Calculated properties

Crystal & Space group & System & Method & Result \\
\hline
MgPb2Zn3Te6 & Pmm2 & on the lattice of MgCd2Zn3Te6 & hybrid DFT (HSE06) & theoretical energy gap 1.32 eV \\
Sn3GeO4 & P2/c & - & DFT (PBEsol) & density 6.077 g/cm^3; mean nearest-neighbor separation 2.073 Å; a-axis lattice constant 6.524 Å; cell parameter along the b axis 6.886 Å; unit-cell edge length c 5.995 Å; lattice angle β of the conventional cell 90.45 deg \\
CaIn2CdCl6 & R3 & - & AM05 & directionally averaged hole effective mass (harmonic mean) 2.646 m_e \\
C4H4O2 & P21 & - & evGW@r2SCAN & theoretical Eg (direct) 8.011 eV \\